DFT results

Ga₃AlPSb₃ (space group Pmm2, no. 25), Zn atom occupying an Al lattice site, on 1 of 4 sublattice sites by r2SCAN -> cell parameter a 4.226 angstrom, lattice parameter b 4.182 angstrom, cell length c 11.98 angstrom, average distance from the dopant site to its 4 nearest neighbors 2.539 angstrom, per-atom volume change ΔV/V_0 -0.454 %
V₂MoAu (space group P4/mmm, no. 123), (110)-oriented surface, film 4.4 angstroms in thickness by r2SCAN -> workfunction 4.5 eV
LaAuCuGa₂ (space group P4/nmm, no. 129) by SOGGA (remark: doubtful: it includes the strain energy of another functional's geometry) -> formation energy per atom -0.6 eV per atom
Fe3Pt (space group P63/mmc), (0001) surface, 10.6 Å film by PBEsol -> net spin moment 2.1 μ_B/atom
HfGeO₄ (hafnium germanate) (space group I4₁/a, no. 88), Re atom occupying a Hf lattice site, on 1 of 10 sublattice sites by vdW-DF (remark: doubtful: it includes the strain energy of another functional's geometry) -> substitution energy 9.3 eV
HfPo (space group P6₃/mmc, no. 194), (11-20)-oriented surface, film 9.3 angstroms in thickness by PBEsol -> N(E) within ~0.4 eV of E_F 0.627 states/eV per atom
LaGeI (space group P-3m1, no. 164), ultrathin sheet, N = 2 layers by r2SCAN+D3(BJ)-ATM+SOC -> calculated VBM–CBM gap 0.0 eV
Y₂VPO₈ (space group I-4m2, no. 119), N atom occupying an O lattice site (next to 1 P), on 1 of 24 sublattice sites by LDA -> total spin moment per cell 1 μB, maximum local spin moment 0.837 μB